First-principles data

| formula | symmetry | case | theory | remark | overall reaction energy per atom removed [eV] |
|---|---|---|---|---|---|
| bulk CaF2 | Fm-3m | etch reaction CaF2(s) + HNMe2(g) → CaF(NMe2)(g) + HF(g) | HSE06-D3(BJ)//r²SCAN+rVV10 | only r2SCAN+rVV10 has a lab check's verdict | 6.18 |
| (110) MgF2 | - | reaction Mg* + 2 F* + CF3COOH(g) → Mg vacancy + MgF(CF3COO)(g) + HF(g) at a top Mg atom (originally bonded to 5 F), in-plane supercell area: 1.58 nm2 | RPBE//r²SCAN+rVV10 | r2SCAN+rVV10 missed its lab check on which materials etch | 4.04 |